Computed values

According to MACE-MPA-0 (machine-learned potential), the (110) face of B2 TiFe (slab thickness = 10.3 Å) has a surface energy σ of 2.40 J/m^2. At the DFT-LDA level, the (100) face of platinum palladium silicide (PtPdSi) (space group I4̄m2) (slab thickness = 12.1 Å) (remark: doubtful: it includes the strain energy of another functional's geometry) shows a surface energy σ of 1.58 J/m^2. According to PET-OMat-S (machine-learned potential), the (100) face of rutile chromium(IV) oxide (slab thickness = 6.6 Å) has a surface energy σ of 1.23 J/m^2. According to GGA-PBEsol, the (100) face of PdNiGeSi (space group Pmn2₁) (slab thickness = 3.4 Å) has a surface energy σ of 1.48 J/m^2. At the WC level, the (010) face of Ti₂GeSi₃ (space group P2/c) (slab thickness = 8.3 Å) (remark: doubtful: it includes the strain energy of another functional's geometry) shows a surface energy σ of 1.65 J/m^2. At the GGA-PBEsol level, the (11-20) surface of Al4N3P (space group P3m1) (4.9 Å film) shows a surface energy σ of 1.34 J/m^2. According to PET-OMat-S (machine-learned potential), the (112̄0) face of Ga₂PAs (space group R3m) (slab thickness = 5.8 Å) has a surface energy σ of 0.66 J/m^2. At the GGA-PBEsol level, the (100) surface of MnP-type IrSi (space group Pnma) (5.5 Å film) shows a surface energy σ of 2.83 J/m^2.